According to HSEsol, a free-standing 2D crystal of germanium(II) selenide has a calculated band gap of 1.21 eV. At the MACE-MPA-0 (machine-learned potential) level, NaCl-type lanthanum monosulphide shows a longitudinal speed of sound in a polycrystal of 4.890 km/s, a transverse speed of sound in a polycrystal of 2.652 km/s and an elastic Debye temperature of 299.8 K. When LaS (Fm-3m) is measured, the Debye temperature is 276 K (NaCl type, calorimetric, from specific heat at helium temperatures).